First-principles data

r2SCAN run on B19 VPt in No. 51, +4.5% uniaxial strain along [001], other dimensions held finished: avg. NN distance rNN = 2.677 Å, min. Pt–1NN distance = 2.677 Å, longest Pt–X distance (X = first-shell neighbor) = 2.898 Å
r2SCAN run on lithium sodium aluminum sulfide (LiNaAl2S4) in No. 82, on the lattice of LiAgAl2S4 finished: avg. NN distance rNN = 2.313 Å, Na-site bond length averaged over the 4 nearest neighbours = 2.610 Å
r2SCAN run on V3Mo3Sn2 intermetallic in No. 155, on the lattice of V3Mo3Ge2 finished: avg. NN distance rNN = 2.476 Å, Sn-site bond length averaged over the 12 nearest neighbours = 2.701 Å
r2SCAN run on barium vanadium oxide (Ba2V3O9) in No. 4, +1% biaxial strain in the (001) plane, other dimensions held finished: avg. NN distance rNN = 1.836 Å, min. Ba–1NN distance = 2.642 Å, longest Ba–X distance (X = first-shell neighbor) = 3.201 Å
r2SCAN run on Nb2Pt intermetallic in No. 140, on the lattice of Nb2Co finished: avg. NN distance rNN = 2.548 Å, Pt-site bond length averaged over the 10 nearest neighbours = 2.605 Å
r2SCAN run on MgSc2C in R-3m, on the lattice of MgSc2O finished: avg. NN distance rNN = 2.471 Å, C-site bond length averaged over the 6 nearest neighbours = 2.229 Å
r2SCAN+D3(BJ) run on CdI2-type TiTe2, +1.5% shear strain between [1-100] and [0001] finished: avg. NN distance rNN = 2.759 Å, min. Ti–1NN distance = 2.759 Å, longest Ti–X distance (X = first-shell neighbor) = 2.763 Å
HSE06 run on NaTlTe2 in P-4m2, on the lattice of NaInTe2 finished: avg. NN distance rNN = 2.891 Å, Tl-site bond length averaged over the 4 nearest neighbours = 2.843 Å
HSE06 run on NaSbSe3 in No. 12, on the lattice of NaPSe3 finished: avg. NN distance rNN = 2.557 Å, Sb-site bond length averaged over the 4 nearest neighbours = 2.505 Å
r2SCAN run on indium aluminum phosphide (InAl3P4) in No. 160, on the lattice of InAl3As4 finished: avg. NN distance rNN = 2.467 Å, P-site bond length averaged over the 4 nearest neighbours = 2.506 Å
rVV10 run on thallium tin bromide (TlSnBr3) in No. 148, on the lattice of TlSnCl3 finished: avg. NN distance rNN = 2.959 Å, mean radius of the first coordination shell around the bromine site = 2.908 Å
r2SCAN run on molybdenum gallium carbide (Mo2GaC) in No. 194, on the lattice of Hf2GaC finished: avg. NN distance rNN = 2.400 Å, Mo-site bond length averaged over the 3 nearest neighbours = 2.184 Å
r2SCAN+D3(BJ) run on InAlSe2Te in No. 8, +1.6% biaxial strain in the (001) plane, other dimensions held finished: avg. NN distance rNN = 2.617 Å, min. Te–1NN distance = 2.817 Å, longest Te–X distance (X = first-shell neighbor) = 2.862 Å
PBEsol run on AlPN2 in P-4m2, on the lattice of AlBN2 finished: avg. NN distance rNN = 1.700 Å, P-site bond length averaged over the 4 nearest neighbours = 1.659 Å
PBEsol run on Cs2HgPo2 in C2/m, +1.5% uniaxial strain along [001], other dimensions held finished: avg. NN distance rNN = 3.216 Å, min. Po–1NN distance = 2.714 Å, longest Po–X distance (X = first-shell neighbor) = 2.714 Å
r2SCAN run on rubidium magnesium copper selenide (RbMgCuSe2) in No. 13, on the lattice of KMgCuSe2 finished: avg. NN distance rNN = 2.551 Å, Rb-site bond length averaged over the 6 nearest neighbours = 3.453 Å